{"compound": "single Sc adatom on freestanding single-layer h-BN with an N-centred tetravacancy (central N and its three neighbours removed)", "method": "r2SCAN+rVV10", "remark": "not checked against measurements; leaving the opening costs more", "through-sheet diffusion barrier from where the atom lands [eV]": 0.00}
{"compound": "single zirconium adatom on suspended monolayer MoS2 (1H polytype) without defects", "method": "HSE06+rVV10 on r2SCAN+rVV10 geometries", "remark": "not checked against measurements; a trap on the path costs more to leave", "through-sheet diffusion barrier from where the atom lands [eV]": 1.94}
{"compound": "single Co atom on free-standing monolayer 1H-WS2 with one S of the top layer substituted by O", "method": "RPBE on r2SCAN+rVV10 geometries", "remark": "not checked against measurements", "through-layer migration barrier for an atom landing on the upper face, relative to its landing site [eV]": 3.68, "Ea for penetration of the sheet from below, from the landing site [eV]": 4.04}
{"compound": "single W adatom on free-standing pristine graphene under 2% biaxial tensile strain", "method": "rev-vdW-DF2 on r2SCAN+rVV10 geometries", "remark": "not checked against measurements; assumes that the spin changes freely", "through-sheet diffusion barrier from where the atom lands [eV]": 4.48}